Relaxed structures from a DFT study of Mg on Al's site at the Al core of the 30° Shockley partial in AlP (F-43m)

They can include metastable forms and reference structures, such as a clean host or a free molecule. Learned potentials proposed many of the starting structures, and made any amorphous part.

The defect in the dipole's cell (Al287MgP288, charge +2, net moment 1 μB), relaxed in r2SCAN:
576
Lattice="20.7067 -18.9869 0.9243 19.6401 18.9869 -0.847 0 0 15.4947" pbc="T T T"
P 12.066 9.079 -0.365
Al 14.318 9.869 -0.253
Al 27.74 9.873 -0.3
P 16.6 5.919 -0.197
P 23.32 5.914 -0.158
Al 18.839 6.705 -0.163
Al 25.54 6.714 -0.211
P 18.814 9.074 -0.184
P 25.518 9.076 -0.223
Al 21.049 9.86 -0.176
P 14.338 12.245 -0.239
Al 16.587 13.03 -0.162
Al 23.284 13.018 -0.176
P 21.159 2.752 -0.076
Al 23.377 3.549 -0.095
Al 16.667 3.554 -0.127
P 21.054 12.23 -0.15
P 16.651 15.408 -0.083
P 23.31 15.388 -0.107
Al 18.903 16.2 -0.059
Al 14.696 0.403 0.043
P 12.533 -0.444 0.128
P 19.061 -0.401 0.056
Al 21.286 0.385 0.05
Al 19.191 -2.769 0.165
Al 25.941 -2.786 0.234
P 30.424 -3.527 0.321
Al 12.557 -2.817 0.272
P 28.27 -6.74 0.369
Al 10.36 -6.074 0.446
Al 30.504 -5.895 0.444
P 10.398 -3.751 0.451
P 8.103 -6.762 0.571
Al 5.884 -2.795 0.678
Mg 32.799 -2.812 0.748
P 5.93 -0.413 0.81
Al 3.772 0.425 0.912
P 39.785 -0.407 1.008
P 33.111 -0.32 1.089
Al 37.566 0.394 1.058
P 4.087 2.78 1.152
Al 6.364 3.548 1.22
P 6.42 5.92 1.322
Al 33.369 3.658 1.379
P 33.362 6.004 1.441
Al 31.128 0.679 1.505
Al 8.682 6.68 1.499
Al 10.943 9.899 1.548
P 9.252 -0.592 1.61
P 11.03 2.713 1.606
P 31.114 2.967 1.597
P 13.215 5.915 1.648
Al 28.881 6.765 1.611
P 28.874 9.117 1.622
Al 13.27 3.545 1.723
P 26.672 5.939 1.722
Al 15.463 6.704 1.725
P 15.448 9.075 1.695
Al 17.69 9.864 1.75
Al 24.398 9.861 1.721
P 24.397 12.227 1.745
P 17.798 2.757 1.831
P 24.506 2.753 1.848
Al 20.029 3.547 1.848
Al 26.702 3.578 1.778
P 19.966 5.914 1.782
Al 22.195 6.704 1.776
P 22.17 9.071 1.758
P 17.707 12.237 1.774
Al 19.947 13.026 1.796
P 20.004 15.4 1.87
Al 22.24 16.203 1.854
P 15.726 -0.399 2.033
P 22.438 -0.409 1.993
P 29.141 -0.385 2.004
Al 11.359 0.385 1.981
Al 17.947 0.394 1.991
Al 24.654 0.388 1.98
P 18.089 -16.215 2.105
Al 20.331 -15.416 2.074
P 20.328 -3.559 2.109
Al 15.853 -2.766 2.135
Al 22.559 -2.778 2.118
P 20.393 -13.043 2.157
Al 22.637 -12.256 2.169
Al 15.958 -12.215 2.212
P 15.946 -9.856 2.243
P 22.655 -9.882 2.2
Al 18.182 -9.076 2.2
Al 24.901 -9.101 2.244
P 18.153 -6.71 2.187
P 24.892 -6.723 2.22
Al 20.388 -5.929 2.172
P 13.635 -3.569 2.23
P 27.086 -3.552 2.215
Al 29.341 -2.791 2.23
Al 13.677 -5.938 2.266
Al 27.139 -5.939 2.284
Al 9.225 -2.896 2.301
P 29.41 -9.917 2.381
Al 11.47 -9.098 2.374
P 11.456 -6.742 2.407
P 31.669 -6.693 2.413
Al 6.982 -5.978 2.517
Al 33.94 -5.933 2.63
P 7 -3.615 2.565
Al 7.241 0.395 2.62
P 34.041 -3.585 2.77
Al 36.258 -2.804 2.811
P 2.741 -0.407 2.858
Al 0.53 0.402 2.903
P 36.422 -0.409 2.98
Al 34.25 0.483 3.02
P 7.544 2.715 3.141
P 34.411 2.831 3.308
Al 32.251 6.764 3.403
Al 9.826 3.458 3.479
P 9.819 5.852 3.463
P 30.008 6.017 3.542
P 12.066 9.076 3.507
Al 29.971 3.682 3.558
Al 12.064 6.688 3.562
P 25.526 9.085 3.649
Al 14.321 9.852 3.627
Al 27.749 9.888 3.569
P 14.345 12.224 3.645
P 14.407 2.752 3.698
P 27.817 2.789 3.726
Al 16.655 3.542 3.749
P 16.595 5.91 3.676
P 23.325 5.918 3.713
Al 18.835 6.701 3.711
Al 25.544 6.722 3.662
P 18.817 9.072 3.688
Al 21.053 9.863 3.697
P 21.067 12.236 3.722
Al 16.591 13.021 3.715
Al 23.3 13.03 3.696
P 21.164 2.754 3.795
Al 23.38 3.552 3.777
P 16.675 15.399 3.81
P 23.36 15.407 3.763
Al 18.913 16.197 3.827
P 19.095 -0.405 3.922
P 25.779 -0.412 3.945
Al 14.54 0.393 3.935
Al 21.309 0.389 3.915
Al 27.963 0.437 3.905
P 21.431 -16.212 4.005
Al 23.682 -15.416 4.019
Al 19.204 -2.772 4.038
P 12.28 -0.409 4.047
Al 17.013 -15.39 4.06
P 17.05 -13.023 4.137
P 23.751 -13.044 4.108
Al 19.288 -12.239 4.102
P 19.293 -9.869 4.135
Al 21.534 -9.088 4.133
P 21.513 -6.716 4.118
Al 17.035 -5.929 4.126
Al 23.754 -5.94 4.144
P 16.98 -3.562 4.066
P 23.694 -3.565 4.079
Al 12.493 -2.772 4.15
Al 25.93 -2.787 4.119
Al 26.003 -12.262 4.173
P 26.033 -9.884 4.192
Al 14.832 -9.082 4.192
P 14.807 -6.72 4.187
P 28.295 -6.71 4.245
P 30.566 -3.484 4.239
P 12.603 -9.876 4.279
Al 28.285 -9.102 4.293
Al 10.306 -5.912 4.327
Al 30.545 -5.896 4.325
P 10.259 -3.509 4.338
P 8.097 -6.737 4.442
Al 5.959 -2.792 4.545
Al 32.868 -2.809 4.625
P 6.223 -0.416 4.636
Al 3.957 0.393 4.757
P 33.08 -0.397 4.926
P 39.739 -0.409 4.889
Al 37.533 0.405 4.934
P 4.119 2.763 5.015
Al 6.384 3.538 5.076
P 6.429 5.914 5.184
Al 33.367 3.665 5.274
P 33.358 6.007 5.331
Al 8.686 6.68 5.365
Al 10.945 9.888 5.423
Al 31.11 0.641 5.461
P 10.986 2.682 5.506
P 31.123 2.934 5.479
P 13.204 5.896 5.525
Al 28.875 6.772 5.491
P 28.871 9.122 5.492
Al 13.246 3.519 5.606
P 26.667 5.942 5.596
Al 15.457 6.687 5.601
Al 22.196 6.702 5.648
P 15.45 9.059 5.571
P 22.17 9.069 5.63
Al 17.693 9.854 5.623
Al 24.398 9.857 5.594
P 17.715 12.228 5.646
P 24.394 12.221 5.622
P 17.803 2.756 5.7
P 24.497 2.756 5.724
Al 20.032 3.546 5.719
Al 26.692 3.582 5.662
P 19.968 5.913 5.654
Al 19.954 13.023 5.666
P 20.021 15.397 5.742
Al 22.254 16.207 5.716
P 15.742 -0.406 5.842
Al 17.957 0.392 5.831
P 22.422 -0.41 5.873
P 29.111 -0.399 5.885
Al 24.634 0.391 5.861
P 18.084 -16.211 5.984
Al 20.327 -15.411 5.951
P 20.39 -13.04 6.032
Al 22.633 -12.248 6.043
Al 20.386 -5.93 6.05
P 20.323 -3.561 5.99
Al 15.851 -2.772 5.989
Al 22.554 -2.779 5.997
Al 15.957 -12.217 6.091
P 15.944 -9.857 6.124
P 22.656 -9.876 6.073
Al 18.18 -9.078 6.077
Al 24.903 -9.098 6.119
P 18.151 -6.711 6.067
P 24.896 -6.72 6.093
Al 13.68 -5.944 6.123
P 13.636 -3.578 6.061
P 27.109 -3.555 6.08
Al 29.363 -2.786 6.13
Al 11.238 0.374 6.066
Al 11.469 -9.102 6.215
P 11.457 -6.748 6.21
Al 27.144 -5.94 6.161
P 29.411 -9.916 6.252
P 31.668 -6.703 6.298
Al 6.978 -5.989 6.402
Al 9.199 -2.891 6.402
Al 33.93 -5.947 6.488
P 6.98 -3.63 6.477
P 33.971 -3.555 6.591
Al 36.249 -2.793 6.662
P 2.767 -0.4 6.661
Al 0.55 0.403 6.733
Al 7.119 0.417 6.708
P 36.399 -0.408 6.859
Al 34.209 0.442 6.935
P 7.505 2.751 7.036
P 9.207 -0.583 7.081
P 34.398 2.799 7.184
P 9.812 5.866 7.338
Al 32.238 6.785 7.286
Al 9.802 3.477 7.367
Al 29.975 3.67 7.443
P 30.003 6.013 7.412
Al 12.062 6.688 7.437
P 12.067 9.076 7.382
Al 27.739 9.874 7.444
P 16.604 5.912 7.549
Al 25.538 6.715 7.54
P 25.517 9.076 7.524
Al 14.321 9.856 7.491
P 14.347 12.237 7.503
P 14.432 2.754 7.568
P 27.814 2.788 7.596
Al 16.669 3.549 7.619
P 23.319 5.915 7.588
Al 18.841 6.7 7.584
P 18.819 9.069 7.563
Al 21.053 9.857 7.571
P 21.06 12.227 7.597
Al 16.599 13.02 7.582
Al 23.289 13.017 7.57
P 23.318 15.387 7.64
P 21.156 2.752 7.671
Al 23.374 3.549 7.656
P 16.664 15.398 7.661
Al 18.917 16.2 7.688
P 19.058 -0.402 7.8
P 25.763 -0.412 7.811
Al 14.697 0.402 7.789
Al 21.282 0.386 7.792
Al 27.947 0.436 7.786
P 21.44 -16.213 7.871
Al 17.001 -15.403 7.938
Al 23.692 -15.417 7.88
P 16.959 -3.555 7.941
P 23.702 -3.566 7.947
Al 19.186 -2.769 7.911
P 12.534 -0.445 7.875
P 17.045 -13.034 8.013
P 23.755 -13.046 7.973
Al 26.009 -12.272 8.041
Al 19.284 -12.245 7.978
P 19.294 -9.875 8.008
Al 21.533 -9.091 8.008
P 21.515 -6.72 7.991
Al 17.023 -5.924 8.001
Al 23.755 -5.94 8.017
Al 12.557 -2.818 8.019
Al 25.939 -2.784 7.987
P 26.034 -9.892 8.064
Al 14.821 -9.074 8.069
P 14.791 -6.709 8.064
P 28.292 -6.716 8.122
P 30.554 -3.491 8.129
P 12.582 -9.846 8.156
Al 28.286 -9.108 8.169
Al 10.359 -6.074 8.193
Al 30.541 -5.903 8.211
P 10.398 -3.751 8.198
P 8.103 -6.761 8.316
Al 5.89 -2.795 8.425
Al 32.833 -2.768 8.51
P 5.932 -0.413 8.556
P 39.789 -0.406 8.746
Al 3.775 0.426 8.657
P 33.014 -0.377 8.836
Al 37.572 0.398 8.796
P 4.089 2.781 8.898
Al 6.366 3.548 8.967
P 6.42 5.92 9.069
Al 33.343 3.647 9.151
P 33.357 5.996 9.195
Al 8.682 6.678 9.246
Al 10.944 9.882 9.3
P 9.253 -0.593 9.357
P 11.03 2.711 9.354
P 31.105 2.937 9.357
P 13.216 5.912 9.395
Al 28.872 6.777 9.362
P 15.454 9.064 9.435
P 28.87 9.126 9.367
Al 13.27 3.542 9.47
Al 26.702 3.575 9.543
P 19.966 5.913 9.531
P 26.668 5.938 9.471
Al 15.466 6.694 9.47
Al 22.195 6.703 9.525
P 22.171 9.07 9.507
Al 17.695 9.857 9.495
Al 24.399 9.861 9.47
P 17.715 12.231 9.519
P 24.398 12.227 9.494
Al 19.953 13.023 9.541
P 17.798 2.756 9.581
P 24.501 2.756 9.598
Al 20.029 3.546 9.598
P 20.015 15.397 9.613
Al 22.248 16.203 9.599
P 22.418 -0.412 9.739
P 29.047 -0.416 9.737
Al 11.359 0.384 9.729
Al 17.949 0.393 9.739
Al 24.628 0.39 9.731
Al 31.105 0.648 9.741
Al 20.333 -15.416 9.82
P 15.727 -0.399 9.78
P 18.092 -16.217 9.852
P 20.392 -13.045 9.904
Al 22.636 -12.257 9.916
P 22.655 -9.884 9.946
Al 18.178 -9.08 9.947
P 18.15 -6.713 9.934
Al 20.384 -5.932 9.919
P 20.319 -3.563 9.853
Al 15.852 -2.766 9.882
Al 22.548 -2.78 9.86
Al 15.952 -12.222 9.963
P 15.943 -9.861 9.991
Al 24.901 -9.103 9.991
P 24.891 -6.727 9.967
Al 13.677 -5.937 10.014
Al 27.137 -5.945 10.037
P 13.635 -3.568 9.978
P 27.094 -3.564 9.953
Al 9.227 -2.896 10.049
Al 29.341 -2.781 10.014
P 29.409 -9.919 10.129
Al 11.467 -9.093 10.123
P 11.454 -6.738 10.155
P 31.669 -6.71 10.174
Al 6.982 -5.978 10.264
P 7.002 -3.615 10.314
Al 33.934 -5.958 10.357
P 33.983 -3.573 10.414
Al 7.241 0.394 10.367
Al 36.259 -2.801 10.529
P 2.743 -0.408 10.601
Al 0.533 0.402 10.646
P 36.455 -0.421 10.714
Al 34.267 0.398 10.777
P 7.543 2.713 10.889
P 34.407 2.773 11.041
Al 9.825 3.456 11.227
P 9.818 5.849 11.21
Al 32.243 6.769 11.151
Al 29.994 3.704 11.311
P 29.997 6.039 11.286
Al 12.063 6.682 11.311
P 12.066 9.068 11.257
Al 27.747 9.893 11.317
P 14.407 2.752 11.447
P 16.595 5.911 11.426
Al 25.544 6.722 11.412
P 18.816 9.072 11.438
P 25.525 9.086 11.398
Al 14.323 9.843 11.359
Al 21.052 9.863 11.445
P 14.35 12.212 11.365
Al 23.3 13.031 11.444
P 21.163 2.754 11.545
P 27.835 2.775 11.47
Al 16.655 3.542 11.498
Al 23.38 3.551 11.529
P 23.325 5.918 11.463
Al 18.835 6.701 11.46
P 21.067 12.236 11.471
Al 16.592 13.018 11.455
P 16.671 15.394 11.529
P 23.359 15.407 11.512
Al 18.91 16.194 11.558
P 19.093 -0.406 11.673
P 25.738 -0.417 11.691
Al 14.541 0.393 11.683
Al 21.307 0.388 11.669
Al 27.928 0.404 11.663
P 21.433 -16.213 11.75
Al 17 -15.409 11.805
Al 23.684 -15.417 11.766
Al 19.283 -12.247 11.849
P 16.98 -3.562 11.814
P 23.678 -3.573 11.814
Al 19.203 -2.773 11.786
Al 25.909 -2.789 11.849
P 12.281 -0.408 11.795
P 17.044 -13.038 11.884
P 23.751 -13.046 11.855
Al 26.003 -12.264 11.921
P 19.289 -9.877 11.881
P 26.032 -9.886 11.94
Al 14.831 -9.081 11.94
Al 21.529 -9.094 11.88
P 14.807 -6.719 11.934
P 21.507 -6.722 11.863
Al 17.035 -5.929 11.873
Al 23.747 -5.946 11.889
Al 12.493 -2.772 11.898
P 12.602 -9.871 12.026
Al 28.284 -9.105 12.044
P 28.293 -6.713 11.994
P 30.564 -3.485 11.991
Al 10.306 -5.91 12.076
Al 30.543 -5.896 12.086
P 10.259 -3.507 12.087
P 8.096 -6.733 12.191
Al 5.959 -2.792 12.294
Al 32.875 -2.812 12.363
P 6.221 -0.417 12.384
Al 3.954 0.392 12.505
P 39.751 -0.413 12.632
P 33.15 -0.429 12.704
Al 37.547 0.397 12.687
Al 31.092 0.637 12.722
P 4.117 2.76 12.764
Al 6.382 3.536 12.823
P 6.427 5.911 12.931
Al 33.359 3.653 12.997
P 33.36 6.001 13.066
Al 8.685 6.676 13.112
P 31.134 2.914 13.207
Al 28.872 6.782 13.236
P 28.869 9.13 13.241
Al 10.941 9.889 13.17
P 10.985 2.682 13.254
P 13.203 5.896 13.274
P 26.669 5.938 13.343
Al 15.454 6.693 13.348
P 15.444 9.067 13.317
Al 24.397 9.858 13.343
Al 13.246 3.52 13.355
Al 26.704 3.575 13.395
P 19.967 5.914 13.403
Al 22.196 6.703 13.397
P 22.169 9.07 13.379
Al 17.688 9.859 13.37
P 17.707 12.234 13.395
P 24.392 12.222 13.371
Al 19.948 13.025 13.413
P 17.803 2.757 13.45
P 24.504 2.754 13.473
Al 20.032 3.547 13.469
P 20.008 15.4 13.485
Al 22.244 16.207 13.462
P 15.742 -0.405 13.591
P 22.423 -0.411 13.628
P 29.159 -0.382 13.589
Al 17.958 0.393 13.583
Al 24.635 0.388 13.618
P 18.087 -16.216 13.725
Al 20.327 -15.414 13.696
P 20.324 -3.562 13.737
Al 15.853 -2.771 13.738
Al 22.554 -2.78 13.742
P 20.389 -13.043 13.778
Al 22.631 -12.251 13.79
Al 15.956 -12.219 13.835
P 22.652 -9.88 13.819
Al 18.18 -9.078 13.824
P 18.151 -6.711 13.814
P 24.888 -6.726 13.838
Al 20.386 -5.931 13.797
P 13.637 -3.577 13.809
P 27.068 -3.559 13.8
Al 11.238 0.374 13.814
P 15.945 -9.858 13.87
Al 24.898 -9.102 13.866
Al 13.681 -5.942 13.87
Al 27.133 -5.942 13.906
Al 29.309 -2.776 13.857
P 29.408 -9.922 14
Al 11.469 -9.099 13.962
P 11.458 -6.745 13.958
P 31.669 -6.71 14.046
Al 6.977 -5.989 14.152
Al 33.943 -5.955 14.21
P 6.978 -3.63 14.227
P 34.021 -3.616 14.233
Al 9.197 -2.891 14.151
Al 36.238 -2.81 14.388
P 2.764 -0.401 14.411
Al 0.546 0.4 14.485
Al 7.117 0.416 14.456
P 36.427 -0.419 14.606
Al 34.249 0.458 14.671
P 9.206 -0.583 14.829
P 7.504 2.75 14.785
P 34.416 2.818 14.906
Al 32.245 6.784 15.02
Al 9.802 3.478 15.115
Al 29.988 3.673 15.146
P 9.811 5.866 15.086
P 30.009 6.016 15.149
Al 12.061 6.692 15.185
P 14.431 2.756 15.317
P 27.829 2.79 15.338
Al 27.996 0.437 15.499
P 21.436 -16.215 15.619
Al 23.688 -15.421 15.628
P 25.803 -0.41 15.56
Al 17.011 -15.394 15.678
P 23.75 -13.051 15.72
Al 19.289 -12.241 15.724
P 21.516 -6.717 15.738
Al 17.025 -5.923 15.748
P 16.963 -3.554 15.69
P 23.702 -3.564 15.695
P 17.052 -13.026 15.758
Al 26.003 -12.28 15.789
P 19.296 -9.871 15.756
P 26.024 -9.902 15.811
Al 14.823 -9.072 15.813
Al 21.535 -9.089 15.755
P 14.793 -6.708 15.81
Al 23.756 -5.939 15.764
P 12.585 -9.846 15.9
Al 28.273 -9.121 15.915
